RhCl on the (211) surface of rhodium; r2SCAN+rVV10//rev-vdW-DF2 (remark: the same calculation in rev-vdW-DF2 missed its lab check; the slab's lower magnetic state isn't used); formation energy, ΔE_form, using solid Rh, HCl gas and H2 gas as references -1.38 eV
gaseous AlMe2(iBu), name: isobutyldimethylaluminium; ωB97X-D3(BJ); Hirshfeld atomic charge of Al 0.56 e; Hirshfeld group charge of each methyl ligand -0.20 e; Hirshfeld charge on the isobutyl ligand -0.17 e
Mo(110), with half a layer of O in threefold hollows (2×1), Mo atom (in Cl3MoO; bonded to O and 3 Cl, and to 2 O of the surface) of reacted MoOCl4 (split into Cl3MoO (on Mo and O) and Cl (on Mo)), coverage 0.89 per nm²; PBEsol ΔSCF on r2SCAN+rVV10 geometries (remark: its lab check passed, but had no case like this; other products may be lower; less sure for a transition metal in a compound); Mo 3d5/2 core-level binding energy relative to E_F (calibrated against one experimental peak) 229.34 eV; Mo 3d5/2 binding energy shift relative to the substrate peak 1.44 eV
gaseous OsO4, name: osmium tetroxide; binary-encounter-Bethe (BEB) theory on Hartree-Fock orbitals with an ωB97M-V threshold (remark: not checked against measurements; its ionization threshold is unsure; Hartree-Fock's electronic state may differ from DFT's); peak electron-impact TICS 8.53 Å²; E(σ_max) for electron-impact ionization 104 eV
In2O3 in the amorphous phase, In atom (bonded to 5 O at 1.99 to 2.34 Å), melt-quench model no. 3, without defects; LAK on r2SCAN geometries (remark: such values missed their lab check, which had only other elements; a learned potential made the glass); quadrupole coupling constant C_Q of ¹¹⁵In -326 MHz
low-density amorphous InGaZnO4 (5.53 g/cm³), Zn atom (bonded to 4 O; 3.33 Å from the defect) at an O vacancy (charge 0; the missing O was bonded to 1 In, 1 Ga and 1 Zn; nearest metals Zn at 2.2 Å, In at 2.2 Å, Ga at 2.6 Å, Zn at 3.2 Å and Zn at 3.3 Å); HSE06 on r2SCAN geometries (remark: such values missed their lab check; a learned potential made the glass; it may ionize in a larger cell); C_Q(⁶⁷Zn) 8.1 MHz
amorphous Al2O3 with 7.2 OH per nm², MoO2Cl2 adsorbed on a full inhibitor layer of pyridine (bound by pyridine → pyridine*; 0.9 per nm²), 1.11 nm² cell; rev-vdW-DF2//r2SCAN+rVV10 (remark: not checked against measurements; one patch of a glass that a learned potential made; the slab has a lower form); adsorption energy for molecular (undissociated) adsorption, negative if favorable -1.48 eV
zinc-blende gallium arsenide in F-43m, Cu_Ga defect, ground-state configuration in each charge state; HSE06; shift of the defect formation energy on -1.5% hydrostatic volume change, q = -1, Fermi level pinned at the valence band maximum -32 meV; shift of the defect formation energy on +1.5% hydrostatic volume change, q = -1, Fermi level pinned at the valence band maximum 29 meV; ΔE_f at -2% biaxial strain in the (001) plane, lowest-energy defect orientation, q = -1, E_F = E_VBM -206 meV; ΔE_f at +2% biaxial strain in the (001) plane, lowest-energy defect orientation, q = -1, E_F = E_VBM -211 meV; formation enthalpy change of the defect in charge state -1 with uniaxial loading along [110] to -1% strain, preferred orientation, Fermi energy at the valence-band edge -119 meV; formation enthalpy change of the defect in charge state -1 with uniaxial loading along [110] to +1% strain, preferred orientation, Fermi energy at the valence-band edge -52 meV
gas-phase reaction SiMe(NMe2)3 + NH3 → Si(NH2)(NMe2)3 + CH4; PBE0-D3(BJ); magnitude of the imaginary frequency at the transition state 724 cm⁻¹; interatomic distance between nitrogen and hydrogen in the transition state, for the bond that breaks 1.103 Å; interatomic distance between silicon and carbon in the transition state, for the bond that breaks 2.520 Å; C-H distance of the forming bond at the TS 1.642 Å; Si-N distance of the forming bond at the TS 1.905 Å
rock-salt-structured MgO with Mg-site Be substitution (4 in 16 f.u.), one quasi-random supercell, film orientation: (111), biaxial strain: +1%, space group: P1, pseudocubic axes: a ≤ b ≤ c; r2SCAN+rVV10 (remark: not checked against measurements; for one orientation of the dopants; includes local shifts around the defects); average polar displacement of Mg along a 0.047 Å; site-averaged Mg polar displacement δ_b 0.053 Å; c component of the average Mg polar displacement 0.075 Å; ionic dipole moment per unit volume from formal charges 53.0 μC/cm²
6-atom Ru cluster on the Ag(111) surface, most favorable adsorption geometry found, cluster unreacted with the surface; RPBE (remark: the same calculation in r2SCAN+rVV10 missed its lab check; the program warned about an electronic state); energy to remove one atom from the cluster as an isolated adatom 3.16 eV
zincite (zinc oxide), Cu_Zn–N_O pair, charge +2, spin 1, about Cs symmetry, nucleus: Cu with 2 O at 1.85 Å and 1 N at 1.87 Å, part of the defect, 1.87 Å from the atom with the most spin; DD-PBE0 on HSE06 geometries (remark: not checked against measurements); e²Qq/h for ⁶³Cu -35.1 MHz
hydroxylated rutile SnO2(110) with 4.7 terminal OH and 4.7 bridging OH per nm², reaction O-H* + SnI4 → O-SnI3* + HI (first ligand exchange), in-plane supercell area 1.29 nm²; rev-vdW-DF2//r2SCAN+rVV10 (remark: not checked against measurements; other bonds change too; sensitive to the slab's thickness); reaction energy from separated reactants to separated products 0.47 eV; pre-desorption reaction energy, from separated reactants to adsorbed products 0.62 eV
intermediate in the aqueous cleavage of the Si-O bond of SiH2(OSiH3)-OSiH3 (a cluster model of hydrogen silsesquioxane) by F⁻, 3 further explicit waters, etchant at 1 mol/L, associative path; at this point: adduct; ωB97M-V/SMD//B3LYP-D4; Si-O WBO (bond to leaving group) 0.50; net atomic charge of the silicon centre from intrinsic atomic orbitals 1.37 e; IAO charge on the leaving O -1.02 e; Si-F Wiberg bond order (new bond) 0.41
elementary step Al(CH3)2Cl2* + RuCl(CO)3* → Ru(CH3)Cl(CO)3* + Al(CH3)Cl2* on Al-terminated RuAl(100); RPBE//rev-vdW-DF2 (remark: this method puts whole depositions too far uphill); reaction energy with each species adsorbed separately 0.31 eV
quartz (silica) in P3_221, P_Si–v_Si pair, charge -3, atom: P with 4 O at 1.46 to 1.60 Å, part of the defect; r2SCAN ΔSCF (remark: such values missed their lab check, which had only other elements; an unsure alignment); P 2p XPS chemical shift vs. P on the Si site (q = +1) -4.47 eV; P 2p initial-state CLS vs. P_Si (q = +1) -4.45 eV
amorphous In-Ga-Zn-O (In:Ga:Zn = 1:1:4), Zn atom (bonded to 4 O; 3.66 Å from the defect) at an O vacancy holding one H (charge +1; as H on metal; the missing O was bonded to 1 Ga and 2 Zn; nearest metals Zn at 1.9 Å, Ga at 1.9 Å, Zn at 2.3 Å, Zn at 3.5 Å and In at 3.6 Å); HSE06 on r2SCAN geometries (remark: such values missed their lab check; a learned potential made the glass); C_Q(⁶⁷Zn) -13.2 MHz
CuAl2 (copper dialuminide) in I4/mcm, Br_i migration; RPBE on rescaled r2SCAN geometries (remark: not checked against measurements; the small cell strains the interstitial, raising its energy; the small cell strains the saddle, raising its energy; the whole cell distorts at a saddle, so it may depend much on the cell's size; one hop wasn't confirmed by a DFT saddle, so a barrier may be higher); 3D migration energy barrier E_m without zero-point correction 1.59 eV; E_m for 3D diffusion (incl. r2SCAN ZPE) 1.57 eV
single N-for-O substitution in an amorphous oxide with cation composition In:Ga:Zn = 2:3:1, E_F = E_CBM, chemical potentials from ½N2 and ½O2, O site with bonds of 1.86 Å to Ga, 2.05 Å to Zn, and 2.10 and 2.30 Å to In before substitution; HISS (remark: a learned potential made the glass; not checked against measurements, and a related check on crystals missed; one site in one model); formation energy at charge +1 5.93 eV; formation energy at charge -1 3.60 eV
the gas-phase reaction TiCl3(OSiMe3) → TiCl3 + OSiMe3; ωB97M-V//PBE0-D3(BJ) (remark: not checked against measurements; unsure, as CCSD(T) disagrees); bond strength as the dissociation enthalpy at T = 298 K 445.8 kJ mol⁻¹; ΔG_rxn at 298 K and 1 bar 397 kJ mol⁻¹; ΔG_rxn at 500 K and 1 bar 361 kJ mol⁻¹; ΔG_rxn at 700 K and 1 bar 326 kJ mol⁻¹
Pt interstitial within a freestanding 2H-MoS2 monolayer; HSE06 (remark: the same atoms are lower as another defect; such sites, shapes and spins missed their lab check); net magnetic moment from spin at q = +2 0.0 μ_B; nearest-neighbour Pt–S distance in charge state +2 2.29 Å; net atomic charge of Pt from Bader analysis, charge state +2 -0.12 e; net magnetic moment from spin at q = +1 1 μ_B; nearest-neighbour Pt–S distance in charge state +1 2.28 Å; net atomic charge of Pt from Bader analysis, charge state +1 -0.10 e
tetragonal P42/nmc ZrO2 with Y and Ta substituting 12.5% and 12.5% of the cations, respectively, σ = 0, single SQS configuration, Zr24Y4Ta4O64; r2SCAN+rVV10; CN_eff(Y) 7.8; average bond length of Y 2.314 Å; CN_eff(Zr) 6.8; average bond length of Zr 2.157 Å; CN_eff(Ta) 4.8; average bond length of Ta 1.947 Å
the gas-phase dissociative electron attachment e⁻ + IrF4 → IrF3⁻ + F; PBE0-D3(BJ)//ωB97X-D3(BJ) (remark: not checked against measurements; a ground state's spin is unsure); thermochemical threshold E_th(0 K) 1.03 eV
Al3Ru2 in I4/mmm, F_i defect, ground-state configuration, F adjacent to 3 Al and 1 Ru; r2SCAN; Bader charge on F -1.05 e; Bader atomic volume of fluorine 9.4 Å³